| compound | space group | theory | remark | enthalpy of formation [eV atom⁻¹] |
|---|---|---|---|---|
| Zr2HgI2Br2 | C2/m, #12 | HSE06 | doubtful: it relaxed to a cell whose proportions differ from the given one's by over 8% | -1.11 |
| LiBa2TiO6 | Fm-3m, #225 | PBEsol | - | -2.27 |
| CaBa2Br6 | R-3m | SOGGA | doubtful: it includes the strain energy of another functional's geometry | -2.18 |
| MgGeN2 | R3m, #160 | PET-MAD-S 1.6 (machine-learned potential) | - | -0.54 |
| zinc-blende BeTe | - | LDA | - | -0.36 |
| NbPd4 | I4/m | LDA | - | -0.40 |
| PbGe6Si | P3m1, #156 | HSE06 | doubtful: it includes the strain energy of another functional's geometry | 0.15 |
| Ta2Ga | I4/mmm, #139 | BLYP | doubtful: it includes the strain energy of another functional's geometry | 0.00 |